Calculated properties

r²SCAN gives CdGeTeO6(11-20) surface (space group P312) (10.1 Å thin film) a VBM depth below vacuum of 7.5 eV.

HSE03+SOC gives MgCaGe(100) surface (space group Pnma) (11.1 Å thin film) a surface energy per unit area of 0.8 J/m^2.

r²SCAN gives a neutral missing fluorine atom (v_F) in ZnCaRb2F6 (space group Fm-3m) (supercell size: 40 atoms) a total magnetic moment per cell of 1 μB and a largest single-site spin moment (m_max) of 0.113 μB.

GGA-PBEsol predicts that MoTa2W6Nb3 (space group Immm) has a K0 of 265 GPa.